Computed values

According to LAK on r2SCAN geometries, a Zn atom (bonded to 3 O and 1 H; to 3 O without the defect; 1.71 Å from the defect) at an O vacancy holding two H (charge 0; as two H on metals; the missing O was bonded to 1 Ga and 2 Zn; nearest metals Zn at 1.7 Å, Ga at 2.2 Å, Zn at 2.6 Å, Zn at 3.3 Å and Ga at 3.7 Å) in amorphous InGaZnO4 with a low mass density of 5.53 g cm⁻³ (remark: such values missed their lab check; a learned potential made the glass; includes a lasting rearrangement of the glass) has a quadrupole coupling C_Q of ⁶⁷Zn of -10.4 MHz.